Calculated properties

| formula | space group | theory | maximum principal long-wavelength index of refraction | single-oscillator energy E0 [eV] |
|---|---|---|---|---|
| strontium lanthanum tungsten oxide (SrLa₂WO₇) | P2₁/c | r²SCAN with the gap of HSE06, with independent particles | 2.10 | 8.6 |